First-principles data

1. Mg3ScNi4 [P4/mmm], (110) surface, 6.5 Å film: BLYP DOS near EF (about ±0.2 eV) 0.596 states/eV per atom
2. Bi2Sb4Se4Te5 [Cm]: r2SCAN+D3(BJ) a-axis lattice constant 20.34 Å, lattice parameter b 4.211 Å, cell parameter along the c axis 14.03 Å, calculated density 6.640 g/cm³, ⟨dNN⟩ 2.893 Å, β angle of the conventional unit cell 129.3 °
3. GeIn2MgO6 [R3], neutral oxygen vacancy (site 1 of 2), 40-atom simulation cell: r2SCAN mean radial displacement of the defect's first coordination shell (positive outward) -0.037 Å, maximum host-atom displacement Δr_max 0.428 Å
4. Cl6ReTl2 [Fm-3m], substitutional lead on the thallium site, sublattice concentration 1/8: r2SCAN (remark: not the ground state) a-axis lattice constant 9.819 Å
5. CdSn3Te4 [Cmmm]: PBEsol calculated density 6.820 g/cm³, ⟨dNN⟩ 3.072 Å, a-axis lattice constant 8.739 Å, lattice parameter b 12.40 Å, cell parameter along the c axis 4.400 Å, Sn–neighbour distance averaged over the 6 closest atoms 3.119 Å
6. BaCaPbSrTe4 [P2/m]: PBEsol harmonic average of the effective mass of holes over crystal directions 0.488 m_e, G_VRH 20.31 GPa, Hill Young's modulus EH 51.59 GPa, frequency of the highest optical mode at Γ in the computed cell 150.8 cm^-1, mixing energy relative to Ba2SrCaTe4 and Pb2SrCaTe4 in the P2/m structure 22.99 meV/atom, Poisson's ratio from the Hill-averaged bulk and shear moduli 0.270
7. GaAlBN3 [P21], neutral Al vacancy, 36-atom cell: HSE06 calculated maximum bandgap in the neighbourhood of the Fermi energy 2.846 eV, calculated energy of the lowest unoccupied state relative to the highest occupied state 0.424 eV, net spin magnetic moment per cell 3 μ_B, maximum local spin moment 0.535 μ_B
8. Ga9Sc2Ti [P4/mmm], neutral gallium vacancy (site 1 of 4), 24-atom cell, chemical potentials of the pure elements: r2SCAN+D3(BJ) (remark: doubtful) defect formation energy 0.4 eV
9. manganese aluminum [Pm-3m]: PBEsol+DMFT maximum long-time d-shell magnetic moment in the paramagnetic phase 2.497 μ_B, max. d-shell μ_inst 2.921 μ_B
10. Ti2MnIr2NiAl2 [P-4m2], Au substituting for Ir (site 1 of 2), 1 in 8: mBEEF DOS near EF (about ±0.4 eV) 0.350 states/eV per atom
11. Mo5NbTa2 [I4/mmm], (100) face, thickness t = 6.7 Å: HSE06 work function Φ 4.7 eV
12. Cd5S8Zn3 [P3m1], substitutional gallium on the cadmium site (site 2 of 5), sublattice concentration 1/15: optB88-vdW (remark: doubtful: it includes the strain energy of another functional's geometry) substitution energy E_sub 0.8 eV